Simulation summary

LiHfRhSn [F-43m] by HSE06 -> calculated smallest direct gap 2.360 eV, m_h* (harmonic average over directions) 0.517 m_e
LaAgMo₂O₈ [I-4], at 20 GPa by RS-DDH+SOC -> calculated smallest direct gap 3.325 eV
GaTaO4 [F-43m] by r2SCAN+D3(BJ) -> calculated smallest direct gap 5.442 eV
AgAlSO₅ [C2/c] by r2SCAN+D3(BJ)-ATM -> calculated smallest direct gap 3.312 eV
InGa₅As₃Sb₃ [P3m1], +2.4% biaxial strain in the (0001) plane by r2SCAN50 -> calculated smallest direct gap 2.204 eV, strain-induced change in total energy 14.92 meV/atom, half-trace of the in-plane stress tensor (compression negative) 3.684 GPa
Ba₃Hf₂SnO₉ [P-3m1], on the lattice of Ba3Ti2SnO9 by r2SCAN+D3(BJ)-ATM -> calculated smallest direct gap 5.408 eV
Cs₄Rb₂PAs [P-6m2] by HSE06 -> calculated smallest direct gap 0.740 eV
PdSO₄ [C2/c] by DD-RSH-CAM -> calculated smallest direct gap 5.290 eV
GaNbO₄ [I-4] by r2SCAN+rVV10 -> calculated smallest direct gap 5.497 eV
Cd2Zn3S3Se2 [R3m] by PBEsol -> calculated smallest direct gap 0.630 eV
Li4CaAs2 [R-3m] by HSE06 -> calculated smallest direct gap 2.557 eV
YCuSnSe₂S [Cc], -1.2% biaxial strain in the (100) plane by GW (G₀W₀@r2SCAN) -> calculated smallest direct gap 2.128 eV